{"compound": "zinc blende Al0.67Sc0.33N with Hf on 4.17% of the cation sites and C on 4.17% of the anion sites", "system": "stress-free, one quasi-random Al30Sc16Hf2C2N46 cell", "method": "HSE06 on r2SCAN+rVV10 geometries", "remark": "this method missed its lab check", "computed band gap (counting any defect levels) [eV]": 3.1}
{"compound": "α-cristobalite SiO2(101) with 4.9 single silanols per nm²", "system": "reaction O-H* + SnEt4 → O-SnEt3* + C2H6 (first ligand exchange), 1.63 nm² cell", "method": "RPBE//r2SCAN+rVV10", "remark": "r2SCAN+rVV10 missed its lab check on barriers", "activation energy from the adsorbed state [eV]": 1.04, "transition state energy E_TS referenced to the non-interacting reactants [eV]": 1.56, "activation barrier for the reverse reaction, starting from the adsorbed products [eV]": 2.15, "overall ΔE‡ including the desorption step (greatest rise from any state to any that follows it) [eV]": 1.56}
{"compound": "an antiparallel bilayer of MgCl2 on PtS2 in AbC AcB stacking", "system": "sites lettered from the bottom, anions in capitals, strained to a common lattice", "method": "optB86b-vdW", "remark": "not checked against measurements", "computed band gap [eV]": 1.7}
{"compound": "near-interface V_O in a HfO2/SiO2/Si(110) heterostructure", "system": "0.1 Å into the amorphous HfO2 from interface 2, the first interface of SiO2 with HfO2, at a site bonded to 2 Hf + 1 Si", "method": "DFT (r2SCAN)", "remark": "one site in one model; a nearby site is lower; a lower state of another sort isn't counted; a lower structure may be missing; the same calculation in HSE06 missed its lab check", "Hubbard U of the defect level, U_eff, with q = +1 as the middle charge state [eV]": 0.53}
{"compound": "reaction intermediate of CuCl + Ga(CH3)3 → Cu(CH3) + Ga(CH3)2Cl (ligand exchange, gas phase)", "system": "singlet state, after bond formation but before bond cleavage", "method": "PW6B95-D3(BJ)//ωB97X-D3(BJ)", "remark": "not checked against measurements", "ΔH(298 K) relative to separated reactants [kJ/mol]": -129.5}
{"compound": "SiF4 on the Si-terminated (10-12) surface of TaSi2 precovered with 3.9 Cl/nm²", "system": "periodic surface cell of 1.53 square nanometres", "method": "rev-vdW-DF2", "longest intra-adsorbate F-Si bond length [Å]": 1.58}
{"compound": "reaction Sc(N(CH3)2)3(g) + SiHCl3(g) → ScSi(s) + 14/5 CH3NCH2(g) + 1/5 HCN(g) + 1/2 H2(g) + 1/5 CH4(g) + 3 HCl(g)", "method": "rev-vdW-DF2", "remark": "this method missed its lab check, putting depositions too far uphill", "ΔE_el for the reaction [eV]": 5.04, "reaction free energy at 200 °C with each gas at 1 bar [eV]": 1.45, "reaction free energy at 300 °C with each gas at 1 bar [eV]": 0.80, "reaction free energy at 400 °C with each gas at 1 bar [eV]": 0.16}
{"compound": "vapor-phase SiCl2 insertion into a bond of Nb(CH3)3Cl2 producing Nb(SiCl2CH3)(CH3)2Cl2", "method": "ωB97X-D3(BJ)", "activation entropy at 298 K and 1 bar relative to the separated reactants on the singlet surface [J/(mol K)]": -169.0, "ZPE correction to the singlet barrier height measured from the isolated reactants [kJ/mol]": 5.5}
{"compound": "one O atom on free-standing monolayer h-BN with a single B vacancy whose 3 rim atoms are replaced by O", "system": "where it lands", "method": "r2SCAN+rVV10", "computed Γ-point energy gap E_g in a supercell with 71 sheet atoms [eV]": 4.24}
{"compound": "Si-N bond scission by aqueous H3PO4 in Si(NH2)2(OH)-NHSiH3 (a model cluster for Si3N4)", "system": "microsolvated by 3 additional waters, etchant at 1 mol L⁻¹, second alternative to the lowest-energy path found, associative mechanism", "method": "LC-ωPBE-D3(BJ)/SMD//B3LYP-D4", "remark": "this method missed its lab check; ωB97M-V's Si-N barriers are far below those from measured etch rates", "Gibbs free energy barrier at 25 °C (largest rise from the reactants or any preceding minimum) [kJ/mol]": 55.9}
{"compound": "bare rutile TiO2(110)", "system": "ordered monolayer of the carboxylic acid C12H22O2 (R-COOH → RCOO* + H*, R = undec-10-enyl, H* on a surface anion), 5.23 molecules per nm², 2 per cell", "method": "rev-vdW-DF2", "remark": "this kind of calculation missed its lab check; sensitive to the slab's thickness; such changes were mostly too negative; not every molecule is bonded to the surface; protons moved, so the layer isn't quite the equation's product", "work function shift ΔΦ on coating (vacuum-level step, excluding band bending) [eV]": -1.55}
{"compound": "rhombohedral Bi2Se3", "space_group": "R-3m", "system": "Cr on Bi's site", "method": "DD-RSH-CAM", "closest chromium–selenium distance, charge state 0 [Å]": 2.60, "distance of the Cr atom from the lattice site, charge 0 [Å]": 0.31, "closest chromium–selenium distance, charge state -1 [Å]": 2.65, "distance of the Cr atom from the lattice site, charge -1 [Å]": 0.22}
{"compound": "amorphous In-Zn oxide (In:Zn = 5:1)", "system": "O atom (neighbours Zn at 2.04 Å (which has 4 O), In at 2.07 Å (5 O), In at 2.16 Å (6 O), In at 2.52 Å (6 O); 2.38 Å from the defect) at an O vacancy (charge +2; the missing O was bonded to 4 In; nearest metals In at 2.4 Å, In at 2.4 Å, In at 2.5 Å, In at 2.6 Å and Zn at 3.7 Å)", "method": "HSE06 on r2SCAN geometries", "remark": "such values missed their lab check; a learned potential made the glass; the sign means little, as η is near 1", "nuclear quadrupole coupling constant C_Q of ¹⁷O [MHz]": -2.98, "quadrupole asymmetry parameter η": 0.87}
{"compound": "gas-phase proton-transfer reaction IrCl3 + H2O2 → Ir(OOH)Cl2 + HCl", "method": "transition-state theory with Eckart tunneling on CCSD(T)//ωB97X-D3(BJ)", "remark": "the same calculation in ωB97M-V missed its lab check on rates; overstated, as the saddle lies below the reactants; strong spin-orbit coupling is left out; its basis overbinds saddles with such heavy atoms, so the barrier is probably too low", "log10 of the high-pressure-limit rate constant (cm³ molecule⁻¹ s⁻¹) at 100 °C": -13.1, "log10 of the high-pressure-limit rate constant (cm³ molecule⁻¹ s⁻¹) at 200 °C": -13.3, "log10 of the high-pressure-limit rate constant (cm³ molecule⁻¹ s⁻¹) at 300 °C": -13.5, "log10 of the high-pressure-limit rate constant (cm³ molecule⁻¹ s⁻¹) at 400 °C": -13.5}
{"compound": "alpha-Al2O3", "space_group": "R-3c", "system": "F on O's site next to Zr on Al's site, charge -1, spin 1/2, about C1 symmetry, nucleus: Al with 5 O at 1.81 to 2.06 Å, 2.67 Å from the atom with the most spin", "method": "DD-PBE0 on HSE06 geometries", "remark": "the isotropic part lacks core polarization", "²⁷Al Fermi contact coupling A_iso [MHz]": 104, "axial part b of the aluminum-27 hyperfine interaction (A∥ = A_iso + 2b) [MHz]": 8.60}
{"compound": "m-ZrO2", "system": "(Cl(O)–Ta(Zr)) defect complex, ground-state configuration in each charge state", "method": "DFT (r2SCAN)", "remark": "not checked against measurements", "trap level E_t − E_v (+/0) [eV]": 3.76, "shift per unit pressure of the (+1/0) defect level measured from the valence band edge, E_T − E_V [meV/GPa]": 15, "pressure coefficient of the depth of the (+1/0) charge transition level below the conduction band edge [meV/GPa]": -14}
{"compound": "Al7BN8", "space_group": "Cm", "system": "point defect Ce(Al), ordered alloy, 4b site with 4 N nearest neighbors at an average distance of 1.90 Å, under the growth conditions most favorable for the defect, Δμ_Ce = -1.63 eV and Δμ_Al = -1.45 eV relative to the elemental phases", "method": "r2SCAN with HSE06 band edges", "remark": "the host itself is unstable; the chemical potentials are unsure; not converged with the cell's size; not checked against measurements", "formation energy (E_F = E_g/2) [eV]": 2.36}
{"compound": "amorphous InGaZnO_x (In/Ga/Zn molar ratio 2/1/1)", "system": "In atom (bonded to 6 O; 3.89 Å from the defect) at an O vacancy with one H 2.6 Å away (charge -1; as H on metal; the missing O was bonded to 2 In and 2 Zn; the metals nearest to the vacant site are Zn at 1.6 Å, In at 1.9 Å, In at 2.1 Å, Zn at 2.5 Å and Zn at 3.5 Å)", "method": "LAK on r2SCAN geometries", "remark": "such values missed their lab check, which had only other elements; a learned potential made the glass; metals trap two of the electrons, and in HSE06 such forms are almost never as stable as charge +1", "¹¹⁵In NMR quadrupolar coupling parameter C_Q [MHz]": 243}
{"compound": "amorphous Si3N4 slab bearing 4.3 NH2 and 4.3 NH per square nanometer of surface", "system": "band of the symmetric C-H stretch of CH3 bonded to N (mixed with the C-H stretch of CH3 bonded to N; the lower in wavenumber of 2 such; 4 modes per cell) at the reacting site after the step N-H* + Hf(NMe2)4 → N-Hf(NMe2)3* + HNMe2, slab model with a cell area of 1.2 nm²", "method": "DFT-PBEsol", "remark": "such values missed their lab check in r2SCAN+rVV10; one small patch, and a learned potential made the glass; the product may have lower forms", "intensity-weighted mean harmonic frequency [cm⁻¹]": 2845}
{"compound": "layered hexagonal (held flat) GaN with Ca on 16.7% of the cation sites and Si on 16.7% of the cation sites", "system": "clamped to the wurtzite phase's (0001) plane at -2% biaxial strain, one quasi-random Ga32Ca8Si8N48 cell", "method": "DFT (LDA)", "remark": "not checked against measurements", "energy difference from the wurtzite film, E − E_film(wurtzite) [meV per formula unit]": 530.2}
{"compound": "MoP", "space_group": "P-6m2", "system": "point defect Cr(i)", "method": "DFT (r2SCAN)", "net Bader charge of chromium [e]": 0.37, "Cr site moment, m(Cr) [Bohr magnetons]": 0, "relaxation volume ΔV_rel [Å3]": 15.8, "shortest chromium-phosphorus distance [Å]": 2.13, "shortest chromium-molybdenum distance [Å]": 2.35}
{"compound": "aqueous equilibrium [VO(C2HO4)(OH)(H2O)2]⁺ + C2H2O4 ⇌ [VO(C2HO4)(C2H2O4)(OH)(H2O)2]⁺", "system": "ligand, in any protonation state: oxalate", "method": "ωB97M-V/SMD//B3LYP-D4 with no outer waters", "remark": "not checked against measurements, and ωB97M-V/SMD's mean absolute error on binding constants is 9.3 log units", "log K_eq at 25 °C": -3.7, "Δ_rG° at 25 °C [kJ/mol]": 20.9}
{"compound": "low-density amorphous InGaZnO4 (5.24 g/cm³)", "system": "Zn atom (neighbours O at 1.96, 1.98 and 2.03 Å; H at 1.65 Å; nearest metal In at 3.13 Å; 1.65 Å from the defect) at an O vacancy holding one H (charge -1; as H on metal; the missing O was bonded to 2 In and 1 Zn; nearest metals In at 1.5 Å, In at 1.8 Å, Zn at 2.1 Å, Ga at 3.3 Å and Zn at 3.5 Å)", "method": "r2SCAN ΔSCF", "remark": "not checked against measurements; a learned potential made the glass; it may ionize in a larger cell; metals trap two of the electrons, and in HSE06 such forms are almost never as stable as charge +1; without the cell's charged background, about 0.2 eV higher per unit of positive charge", "E_B(Zn 2p) − ⟨E_B(Zn 2p, defect-free film)⟩ [eV]": -0.22}
{"compound": "2H-MoTe2 (space group P63/mmc) with Br replacing 2.08% of the Te atoms (5.4×10²⁰ cm⁻³)", "system": "bulk layered crystal, periodic neutral dopants, undoped r2SCAN+rVV10 lattice, site symmetry m, no SOC", "method": "r2SCAN on r2SCAN+rVV10 geometries", "remark": "not checked against measurements; another form is close in energy, and other methods may prefer it", "cell volume times rms matrix element of the dopant potential between conduction states separated by 0.59 Å⁻¹ and lying 0.02 eV from the band edge [eV Å³]": 37}
{"compound": "the gas-phase ligand exchange SnCl2 + AlI3 → SnClI + AlClI2", "method": "ωB97X-D3(BJ)", "r_Sn–I (new bond in product 1) [Å]": 2.67, "Mayer bond order of the new Sn-I bond in the first product": 1.12, "first product's Hirshfeld charge on tin [e]": 0.42}
{"compound": "(001)-oriented SnF4 surface", "system": "reaction Sn(NMe2)4* → Sn vacancy + Sn(NMe2)4(g) at a top Sn atom (originally bonded to 6 F), in-plane supercell area: 1.65 nm2", "method": "r2SCAN+rVV10", "remark": "not checked against measurements; a state may be metastable", "energy change on desorption of the etch product [eV]": 4.65}
{"compound": "SiHCl3 adsorbed on Co/Si-terminated CoSi(100) precovered with 8.5 Cl per nm²", "system": "1.17 nm² cell", "method": "RPBE//rev-vdW-DF2", "remark": "the same calculation in rev-vdW-DF2 missed its lab check on clean surfaces; the surface itself rearranges; a pose with a barely broken bond is lower; an adsorbed state may be short-lived; it may split as it lands; it binds differently on the clean surface", "weakening of adsorption relative to the clean surface (positive if weaker) [eV]": 0.20}
{"compound": "reaction Ni(CH2CHCH2)Cp(g) + 3 Al(CH3)3(g) → NiAl(s) + Al(CH3)2Cp(g) + Al(CH2CHCH2)(CH3)2(g) + 5 CH3(g)", "method": "rev-vdW-DF2", "remark": "this method missed its lab check, putting depositions too far uphill", "ΔE_el for the reaction [eV]": 6.80, "reaction free energy at 200 °C with each gas at 1 bar [eV]": 4.53, "reaction free energy at 300 °C with each gas at 1 bar [eV]": 4.13, "reaction free energy at 400 °C with each gas at 1 bar [eV]": 3.74}
{"compound": "β-Ga2O3", "space_group": "C2/m", "system": "W on Ga's site, octahedral Ga site, charge +2, 1 unpaired electron, no free-carrier scattering, 1e20 defects/cm³, averaged over directions", "method": "r2SCAN + T-matrix and Boltzmann transport", "remark": "this method missed its lab check on dopants that give free carriers; leaves out scattering by the defect's spin or reorientation", "κ_L (300 K, defect mass perturbation only) [W/(m·K)]": 15.8}
{"compound": "reaction Ni(EtCp)2* → Ni(EtCp)* + (EtCp)* on Ni/Si-terminated NiSi(111) precovered with 5.2 Cl per nm²", "system": "periodic surface cell of 1.54 square nanometres", "method": "rev-vdW-DF2", "remark": "this method missed its lab check on clean surfaces' barriers; the layer rearranges into a higher form than its reference, and a lower one may exist; the search may have missed a lower arrangement of the layer; a lower path may have been missed; any barrier to entering the layer is left out; DFT didn't follow the whole path; the saddle is mainly another motion than the bond's breaking", "transition-state energy referenced to the vapor-phase reactant [eV]": -0.25}
{"compound": "Ru(0001)-(2×2) with 0.25 ML of O in hcp sites", "system": "C atom (bonded to 4 C; one of 2 alike) of intact adsorbed 2,2,6,6-tetramethyl-3,5-heptanedione (enol), coverage 0.57 × 10¹⁴ cm⁻²", "method": "RPBE ΔSCF on r2SCAN+rVV10 geometries", "remark": "its lab check passed, but had no case like this", "C 1s core-level binding energy relative to E_F (calibrated against one experimental peak) [eV]": 285.54}
{"compound": "Al3Ru2", "space_group": "I4/mmm", "system": "Os diffusing by the vacancy mechanism, Al sublattice, paired with V_Al, rich limits at the elemental references or the onset of spontaneous vacancy formation, other compounds not considered", "method": "PBEsol on r2SCAN geometries", "remark": "the same calculation in r2SCAN missed its lab check; an upper bound; diffusion in real samples may be far faster", "E_a for diffusion, equilibrium c_v, Ru-rich [eV]": 2.41, "E_a for diffusion, equilibrium c_v, Al-rich [eV]": 3.52}